{"formula": "Li2CaMgCl6", "sg": "#146", "xc": "r²SCAN", "formation energy [eV per atom]": -2.3}
{"formula": "Sr2CuZn", "sg": "#160", "case": "+2.4% uniaxial strain parallel to [11-20]", "xc": "GGA-PBEsol", "remark": "without LO-TO splitting", "highest zone-center phonon frequency [cm⁻¹]": 177}